Calculated properties

Calculations on indium(II) selenide (InSe) [C2/m] ((100) plane strained biaxially by -1%) with HSE06+D3 (remark: doubtful: the k-points may have missed a band edge, or a crossing of bands) yield a computed bandgap of 2.03 eV. As measured, unstrained InSe (phase not stated) has a band gap of 1.3 eV (298 K, direct, bulk). Calculations on ordered Mg0.5Hg0.5S [P3m1] with rSCAN yield a computed bandgap of 1.24 eV. With DFT (r2SCAN), we obtain for Al3CoIrNiZr3 [P-6] ((0001) plane strained biaxially by +1.2%) a computed bandgap of 0.00 eV. Calculations on arsenic monoselenide (AsSe) [P21/c] (external pressure of 6 GPa) with rev-vdW-DF2 yield a computed bandgap of 0.15 eV. In the lab, AsSe (amorphous) at ambient pressure shows an optical gap of 1.55 eV (298 K, photon energy where absorption coefficient is about 8 cm-1, optical transmission). Calculations on OY2 [P-3m1] (lattice parameters set to Sc2O values) with DFT (r2SCAN) yield a computed bandgap of 0.00 eV. With hybrid DFT (HSE06), we obtain for MgNa2S4Si [I-42m] a computed bandgap of 4.22 eV. Calculations on A15 V3Au [Pm-3n] (+1% uniaxial strain along [001]) with HSEsol yield a computed bandgap of 0.00 eV. Measurements on unstrained V3Au (A15, Pm-3n) find a band gap of 0 eV (a metal, no gap). Calculations on Mg2Ni2Si3 [C2/m] (-2% uniaxial strain along [100]) with TM yield a computed bandgap of 0.00 eV. With vdW-DF, we obtain for Sr3Ru2Se7 [I4/mmm] a computed bandgap of 0.00 eV. With hybrid DFT (HSE06), we obtain for Be4HgSSe4 [R3m] a computed bandgap of 1.58 eV. With DFT-PBEsol, we obtain for MgS5Sn4 [I4/m] a computed bandgap of 0.35 eV. With HSE06+D3, we obtain for C6H12Te2 [P-1] a computed bandgap of 1.78 eV. Calculations on Au2HfSe3 [C2/m] with hybrid DFT (HSE06) yield a computed bandgap of 1.15 eV. With MS0, we obtain for PdSc2Si2 [C2/m] (under uniaxial strain of +2.4% in the [001] direction) a computed bandgap of 0.00 eV. Calculations on RuSiZr [Pnma] (under uniaxial strain of +2.4% in the [001] direction) with hybrid DFT (HSE06) yield a computed bandgap of 0.00 eV. Experiment gives unstrained RuSiZr (Fe2P type, P-62m) a band gap of 0 eV (a metal, no gap). With GW (G₀W₀@PBE), we obtain for c-boron nitride ((111) plane strained biaxially by +2%) a computed bandgap of 5.99 eV. When unstrained BN (cubic, F-43m) is measured, the band gap is 6.2 eV (indirect).